DFT results

compound; case; theory; remark; log10 of the rate constant of the reverse reaction in s⁻¹ at 250 °C
clean (110) facet of W; "reaction C6H18NSi2* → CH2* + C5H16NSi2* at a full inhibitor layer of hexamethyldisilazane (bound by SiMe3(NHSiMe3) → Si2C6H18N* + ½ H2; 2.0 per nm²), surface cell area 1.48 nm²"; transition-state theory on rev-vdW-DF2//r2SCAN+rVV10; "r2SCAN+rVV10 missed its lab check on layers' densities and losses; some of the layer's molecules broke further as it was packed; the products may lie far above their lowest places; with estimated vibrations"; 10.2